Calculated properties

Within DFT (r2SCAN), Ba₃AlB₃O₉ (space group No. 148) is found to have an elastic constant C15 of 11.6 GPa. Within r2SCAN+U+rVV10, HgMn₄Br₈ (mercury manganese bromide) (space group No. 166) is found to have a nearest-neighbour bond length d(Mn–Br) of 2.69 Å and a nearest-neighbour bond length d(Hg–Br) of 3.68 Å. Within r2SCAN+rVV10, C₇H₅Cl₆OSb (space group No. 11) is found to have a formation energy per atom of -0.41 eV atom⁻¹. intermetallic TaNi₄Zn₅ (space group No. 123) was studied in DFT (r2SCAN), where its occupation n_5d per Ta atom equals 4.5, its band center ε_5d − EF of occupied Ta states equals -2.20 eV, its occupation n_3d per Ni atom equals 9.1, its band center ε_3d − EF of occupied Ni states equals -1.82 eV, its occupation n_3d per Zn atom equals 10 and its band center ε_3d − EF of occupied Zn states equals -7.42 eV.